Simulation summary

r2SCAN molecular dynamics run on tungsten diselenide, PKA on the Se sublattice, 2H polytype, coordinated by 3 W, 150-atom supercell, T = 0 K, r2SCAN+rVV10 lattice parameters, recoil direction about 3° from [10-10] and 65° from the direction to a bonded neighbor, impact parameter 1.5 Å with the W atom 3.9 Å ahead, single trajectory at a recoil energy of 51.4 eV finished: residual Se vacancy count = 1, residual W vacancy count = 0.00, final count of defect atoms (interstitials + shifted atoms + antisites) = 2, number of same-species replacements = 1, final PKA displacement = 6.6 Å